Calculated properties

At the LAK on r2SCAN geometries level, an In atom (bonded to 6 O; to 5 O without the defect; 3.82 Å from the defect) at interstitial H (charge -1; as a hydroxyl; nearest metals In at 2.6 Å, Zn at 2.6 Å, Zn at 2.6 Å, In at 2.7 Å and In at 2.8 Å) in amorphous oxide with a metal composition of In:Ga:Zn = 2:1:2 (remark: such values missed their lab check, which had only other elements; a learned potential made the glass; it may ionize in a larger cell; metals trap two of the electrons, and in HSE06 such forms are almost never as stable as charge +1) shows a quadrupole coupling C_Q of ¹¹⁵In of 238 MHz. According to HSE06 on r2SCAN geometries, a Ga atom (neighbours O at 1.87, 1.91, 1.93, 1.93 and 2.07 Å; nearest metal Ga at 2.99 Å; 5.38 Å from the defect) at an O vacancy holding one H (charge 0; as H on metal; the missing O was bonded to 2 Ga and 1 Zn; nearest metals Zn at 1.7 Å, Ga at 1.8 Å, Ga at 2.2 Å, Zn at 3.8 Å and Zn at 3.8 Å) in Ga-Zn-O in the amorphous phase (Ga:Zn at. ratio 2:1) (remark: a learned potential made the glass; the structure isn't a minimum in HSE06; it may ionize in a larger cell; this form is never the stable one in HSE06) has a net s spin on the atom (in its PAW sphere) of 0.006 electrons, a net p spin on the atom (in its PAW sphere) of 0.003 electrons and a net d spin on the atom (in its PAW sphere) of 0.001 electrons. According to DFT-r2SCAN, an In atom (neighbours O at 2.03, 2.07, 2.09, 2.16 and 2.49 Å; nearest metal Zn at 3.09 Å; 4.51 Å from the defect) at an O vacancy holding one H (charge 0; as H on metal; the missing O was bonded to 2 In and 2 Ga; nearest metals Ga at 2.0 Å, In at 2.1 Å, Ga at 2.2 Å, In at 2.2 Å and Zn at 3.4 Å) in amorphous In-Ga-Zn oxide (In:Ga:Zn = 2:3:1) (remark: a learned potential made the glass; it may ionize in a larger cell; this form is never the stable one in HSE06) has a net s spin on the atom (in its PAW sphere) of 0.010 electrons, a net p spin on the atom (in its PAW sphere) of 0.004 electrons and a net d spin on the atom (in its PAW sphere) of 0.000 electrons. At the r2SCAN ΔSCF on r2SCAN+rVV10 geometries level, a C atom (in C2H6N; bonded to 3 H and N; C-N 1.43 Å) of the adsorbed product of the step Hf(NMe2)3* → Hf(NMe2)2* + NMe2* (earlier: Hf(NMe2)4 dissociates at its bond to NMe2) on clean monoclinic ZrO$_{2}$(-111) slab (coverage 0.75 per nm²) (remark: its lab check passed, but had no case like this; the product may have lower forms) shows a core-level C 1s binding energy (from the vacuum level of the adsorbate-free surface, calibrated to one measured line) of 291.09 eV. According to DFT-r2SCAN, In migration by the vacancy mechanism in V2AlC (P63/mmc) (on Al's site, paired with a vacancy of Al) has a magnetic moment of In (in the lowest state) of 0 μB, a relaxation volume (in the lowest state) of 4.5 Å³, a shortest In-V distance (in the lowest state) of 2.71 Å and a shortest In-Al distance (in the lowest state) of 2.84 Å. At the r2SCAN with semicore states level, a Ga atom (bonded to 5 O at 1.87 to 2.08 Å) in amorphous oxide with a metal composition of In:Ga:Zn = 1:2:1 (defect-free, quenched sample 7) (remark: such values missed their lab check; a learned potential made the glass) shows a quadrupole coupling C_Q of ⁷¹Ga of -20.8 MHz. At the RPBE//rev-vdW-DF2 level, the reaction Ni(iPr-amd)2(g) + SiH3Cl(g) → NiSi(s) + 2 CH3CH(CH3)NCHCH3(g) + 4/3 CH3CCH(g) + 2 HCN(g) + 10/3 H2(g) + HCl(g) (iPr-amd: N,N'-diisopropylacetamidinate) (remark: this method missed its lab check, putting depositions too far uphill) shows an electronic reaction energy of 4.71 eV, a reaction free energy with each gas at 1 bar (200 °C) of -1.88 eV, a reaction free energy with each gas at 1 bar (300 °C) of -3.05 eV and a reaction free energy with each gas at 1 bar (400 °C) of -4.21 eV. According to DFT-r2SCAN, an O atom (bonded to 2 Ga and 1 Zn; 3.47 Å from the defect) at an O vacancy with one H 2.2 Å away (charge -1; as H on metal; the missing O was bonded to 2 Ga and 1 Zn; the metals nearest to the vacant site are Ga at 1.4 Å, Ga at 1.6 Å, Zn at 2.4 Å, Ga at 2.7 Å and Zn at 3.1 Å) in Ga-Zn-O in the amorphous phase (Ga:Zn at. ratio 5:1) (remark: not checked against measurements; a learned potential made the glass; metals trap two of the electrons; without the cell's charged background, about 0.2 eV higher per unit of positive charge; with the core hole its sign may differ) has an initial-state O 1s binding-energy shift (relative to its element's mean in the defect-free film) of -0.68 eV and an initial-state O 1s binding-energy shift (relative to the same atom without the defect) of -0.18 eV. According to DFT-r2SCAN, the 19 O atoms (those within 4 Å of the defect) at an O vacancy with one H 2.4 Å away (charge -1; as H on metal; the missing O was bonded to 4 Ga; the metals nearest to the vacant site are Ga at 1.2 Å, Ga at 1.5 Å, Ga at 3.2 Å, Ga at 3.4 Å and Ga at 3.4 Å) in amorphous Ga2O3 (remark: not checked against measurements; a learned potential made the glass; metals trap two of the electrons; without the cell's charged background, about 0.2 eV higher per unit of positive charge) has a mean initial-state O 1s binding-energy shift (relative to the same atoms without the defect) of -0.07 eV. According to RPBE//rev-vdW-DF2, HCO on Mo(110) with 4.5 preadsorbed N(CH$_{3}$)$_{2}$ per nm² (1.12 nm² cell) (remark: the same calculation in rev-vdW-DF2 missed its lab check on clean surfaces) has a formation energy (against CH4(g), H2O(g) and H2(g)) of 1.74 eV and a change in adsorption energy from the clean surface (positive if weaker) of 0.78 eV. According to harmonic transition-state theory on rev-vdW-DF2, the reaction CH3NCH2* → CH3NCH* + H* on Co/Si-terminated CoSi2(110) (remark: this method missed its lab check on barriers) has a log10 of the forward rate constant in s⁻¹ (200 °C) of 8.5, a log10 of the forward rate constant in s⁻¹ (300 °C) of 9.3, a log10 of the forward rate constant in s⁻¹ (400 °C) of 9.9, a log10 of the backward rate constant in s⁻¹ (300 °C, per site at unit coverages) of 9.5 and a log10 of the reaction probability per collision from the gas (300 °C) of 0.0. According to PBEsol on HSE06 geometries, the N$_\text{O}$-N$_\text{O}$ associate in rutile tin(IV) oxide (charge -1, spin 1/2, about Cs symmetry, nucleus: Sn with 1 N at 2.02 Å and 5 O at 2.08 to 2.10 Å, 4.18 Å from the atom with the most spin, mean of 2 alike) has a net spin on the atom (in its Voronoi cell) of 0.000 electrons.